[r²SCAN+rVV10] monoclinic HgGa2Se2S2 [No. 5]: me* (15° from c*) = 0.15 m_0, electron effective mass me* at 15° from a = 0.18 m_0, effective mass of electrons along the crystallographic b axis = 0.26 m_0
[r²SCAN+rVV10] orthorhombic Cs4AtCl3 [No. 65]: electron effective mass along [100] = 0.38 m_0, effective mass of electrons along the crystallographic b axis = 0.39 m_0, electron effective mass along c = 0.39 m_0
[r²SCAN+rVV10] C11H16Cl3N3OV [P21]: electron effective mass me* at 11° from a = 30 m_0, effective mass of electrons along the crystallographic b axis = 50 m_0
[r²SCAN+rVV10] monoclinic BaSr2I6 [No. 12]: effective mass of electrons along the crystallographic b axis = 0.46 m_0, electron effective mass along a direction 3° from [001] = 0.59 m_0, mn* at 3° to the bc-plane normal = 2.1 m_0
[r²SCAN+rVV10] KNa3Au2Bi2 [Pm]: effective mass of electrons along the crystallographic b axis = 0.13 m_0, electron effective mass along c = 0.53 m_0, effective electron mass along a* = 0.85 m_0
[r²SCAN+rVV10] rhombohedral YbBiBr6 [No. 146]: in-plane electron effective mass m*ab = 47 m_0, electron effective mass along c = 12 m_0
[DFT-r2SCAN] LiCa2InGe2 [Pnma]: effective mass of electrons along the crystallographic b axis = 0.12 m_0, electron effective mass along [100] = 1.3 m_0, electron effective mass along c = 1.4 m_0
[r²SCAN+rVV10] DyErGeCl2 [P3m1]: in-plane electron effective mass m*ab = 0.21 m_0, electron effective mass along c = 0.97 m_0
[r²SCAN+rVV10] monoclinic Cs3La2AcS6 [No. 12]: me* (8° from c*) = 0.61 m_0, effective electron mass m*e (⊥ to that direction) = 0.56 m_0
[DFT-r2SCAN] monoclinic Pr2SbO5F [No. 14]: mn* at 2° to the bc-plane normal = 0.59 m_0, effective mass of electrons along the crystallographic b axis = 0.83 m_0, electron effective mass along a direction 2° from [001] = 0.97 m_0
[r²SCAN+rVV10] triclinic C14H15NO2S [No. 2]: effective mass mn* for electrons 16° away from [11−1] = 6.5 m_0, me* at 12° from b = 11 m_0, effective mass mn* for electrons 18° away from [101] = 29 m_0
[r²SCAN+rVV10] K3AlTe3 [P21/c]: effective mass of electrons along the crystallographic b axis = 0.63 m_0, me* (16° from c*) = 0.78 m_0, electron effective mass me* at 16° from a = 2.4 m_0